Computed values

Ru (elemental ruthenium), (0001) slab, 8.5 Å film; MS2; WF 5.05 eV; vs experiment: work function 5.52 eV (single crystal, (0001) face, photoemission)
Na2CuF4 (#14), neutral missing fluorine atom (VF) (3-fold site), 28-atom cell; PBEsol; net spin magnetic moment per cell 3 Bohr magnetons; maximum spin magnetic moment on a single atom 0.639 Bohr magnetons
Ag3Cu3Sn2 (#6); LDA; average DOS within approximately ±0.4 eV of the Fermi level 0.260 states/eV per atom
InGaPAs (#160), (11-20) slab, 4.1 Å film; MACE-MPA-0 (machine-learned potential); surface formation energy 0.49 J/m²
Li6MgCl8 Suzuki phase, neutral missing chlorine atom (VCl) (5-fold site), 30-atom cell; PBEsol; average outward movement of the atoms coordinating the defect site -0.015 angstrom; maximum displacement of a host atom from its unrelaxed position 0.149 angstrom
alpha-quartz silicon(IV) oxide, (0001) slab, 5.5 Å film; PBE; conduction band minimum below the vacuum level 4.92 eV; vs experiment: SiO2 (amorphous): electron affinity 0.9 eV (298 K)
HfSiO4 (I41/amd), neutral Si-on-Hf antisite, 36-atom cell, from the pure elements; LDA (remark: doubtful: it includes the strain energy of another functional's geometry); formation energy E_f 7.12 eV
MoSTe, Br substituting for Te in a sheet, 1 in 12; LDA (remark: doubtful); WF 4.92 eV
PbCd5Se2S3Te (#8); PET-OMat-S+D3(BJ) (machine-learned potential); formation energy from the elements -0.50 eV/atom
CdAl5 (#10), (001) slab, 14.4 Å film; PBE; WF 4.04 eV
Nb2TiMoS8 (#6); PBE (remark: doubtful: the cell and its end members may not have kept one structure); enthalpy of mixing ΔH_mix from the Pmn21 end members NbTiS4 and NbMoS4 9.603 meV/atom
MgCdSn2P4 (#82), cadmium-site antimony (SbCd), 1 in 4; PET-OMat-S (machine-learned potential); substitution energy 1.81 eV
Mg5Hg3 (#193), neutral mercury-on-magnesium antisite defect (HgMg) (5-fold site), 32-atom cell, Mg-rich; PBE; formation energy E_f 0.89 eV
AlSi2TaO8 (I-4m2); r2SCAN (remark: doubtful: it includes the strain energy of another functional's geometry); formation energy from the elements -2.92 eV/atom
Zn2HfSnO6 (#146), zinc-site cadmium (CdZn) (site 1 of 2), 1 in 8; PBE (remark: doubtful); c-axis length 14.40 angstrom
PtPdAuIn (#25), (110) slab, 4.8 Å film; vdW-DF2; surface formation energy 0.75 J/m²
antiperovskite potassium auride oxide; PBE; B0 23 GPa
Cu (copper), (110)-oriented film, about 9 Å thick, with Pd for the outermost Cu; r2SCAN (remark: doubtful); average DOS within approximately ±0.2 eV of the Fermi level 0.427 states/eV per atom
Sn3Ge3SeS2Te3 (#8); PBEsol; mean atomic volume 25.5 Å³/atom
CoCu (#187); PBEsol; elastic stiffness constant C11 344.0 GPa; elastic stiffness constant C12 188.5 GPa; elastic stiffness constant C13 109.9 GPa; elastic stiffness constant C33 350.5 GPa; elastic stiffness constant C44 55.14 GPa
Al8Sb3As3Bi2 (Fmm2); PBE; average distance from As to its 4 nearest neighbors 2.539 angstrom
Zn2Ti3O8 (#166), neutral missing oxygen atom (VO) (4-fold site), 26-atom cell; PBEsol; average outward movement of the atoms coordinating the defect site -0.077 angstrom; maximum displacement of a host atom from its unrelaxed position 0.374 angstrom
Al5P2As2Sb (Imm2), neutral P vacancy (site 2 of 2), 30-atom cell; r2SCAN; maximum spin magnetic moment on a single atom 0.048 Bohr magnetons
HfWVIrO8 (#47); LDA; average DOS within approximately ±0.4 eV of the Fermi level 0.477 states/eV per atom; DOS spin polarization near EF 30.57 %; maximum spin magnetic moment on a single atom 1.306 Bohr magnetons
CsBC7 (Amm2), neutral B vacancy, 36-atom cell; PBEsol; calculated width of the largest electronic gap close to EF 0.500 eV; calculated energy gap between occupied and unoccupied states 0.500 eV
Ti2HfCN2 (#139), (110) slab, 4.4 Å film; PBEsol; WF 2.79 eV
NbW2MoSe8 (#156), tungsten-site antimony (SbW) (site 2 of 2), 1 in 8; r2SCAN (remark: doubtful); average DOS within approximately ±0.4 eV of the Fermi level 0.277 states/eV per atom
delta′-dititanium nitride, (001) slab, 6.6 Å film; PBEsol; surface formation energy 2.13 J/m²
MnP, (100) film, about 8 Å thick, with As for the outermost P; LDA; net spin moment 1.09 μ_B/atom
Re2SiGe (P21), (100) surface, 14.6 Å film; PBEsol (remark: doubtful: it includes the strain energy of another functional's geometry); surface formation energy 2.19 J/m²
TlIn2P3 (P3m1), (11-20) surface, 8.4 Å film; PBEsol; IP 5.14 eV
GeSb2Se4 (#160), neutral germanium-on-selenium antisite defect (GeSe) (next to 3 Ge), 28-atom cell, from the pure elements; rev-vdW-DF2; formation energy E_f 1.56 eV